Y₃Cu₄Ge₄ (space group No. 71) by r2SCAN meta-GGA => permittivity at 633 nm (ε1) 6.9, permittivity at 633 nm (ε2) 18
Pd₅AuGe (space group No. 123) by r2SCAN meta-GGA => nearest neighbours (Pd–Ge) 2.48 Å, nearest neighbours (Pd–Au) 2.82 Å
Ca2Co12Si7 (space group P-6) by r2SCAN meta-GGA => net magnetic moment 0.00 μB/atom
InAlO3 (space group Pnma) by r2SCAN shifted to the HSE06 gap => refractive index at long wavelengths 1.93, electronic permittivity 3.72, refractive index at 589 nm 1.96, birefringence at long wavelengths 0.021, birefringence at 589 nm 0.021, Abbe number 40
C₁₁H₁₃Cl₂N₃O₈ (space group No. 4) by r2SCAN+rVV10 shifted to the HSE06 gap => refractive index at long wavelengths 1.70, electronic permittivity 2.90, refractive index at 589 nm 1.74, birefringence at long wavelengths 0.142, birefringence at 589 nm 0.157, Abbe number 26
YAgAl (space group No. 189) by r2SCAN meta-GGA => shear modulus 38.2 GPa, Young's modulus 99.4 GPa, Poisson ratio 0.30, density 5.82 g/cm³, hydrostatic bulk modulus 83.5 GPa, universal anisotropy index 0.53
Pr3NiGa10 (space group Pmmm) by r2SCAN meta-GGA (remark: metallic, and in good metals electrons carry most of the heat) => electronic thermal conductivity by Wiedemann Franz at 300 K 20 W/(m K), bulk over shear modulus 1.45, longitudinal sound speed 4.79 km/s, transverse sound speed 2.87 km/s, mean sound speed 3.18 km/s, Debye temperature 349 K, minimum lattice thermal conductivity 0.80 W/(m K)
YBi4S7 (space group Cm) by r2SCAN+rVV10 => shear modulus 14.0 GPa, Young's modulus 37.9 GPa, Poisson ratio 0.36, density 6.21 g/cm³, hydrostatic bulk modulus 43.1 GPa, universal anisotropy index 0.72
NiTa₂Te₂O₁₀ (space group No. 2) by r2SCAN+U => hole mass (at 8° from a) 4.1 m_e, hole mass (at 8° from the normal to the ac plane) 11 m_e
CsC2N2I3 (space group Pmmn) by r2SCAN+rVV10 => bulk modulus 11 GPa
LiNbFeGe (space group No. 216) by r2SCAN meta-GGA => mean Bader charge (Li) 0.82 e, mean Bader charge (Nb) 0.81 e, mean Bader charge (Fe) -0.76 e, mean Bader charge (Ge) -0.87 e
LaCuAlSi2 (space group I-4m2) by r2SCAN meta-GGA => bulk modulus 97 GPa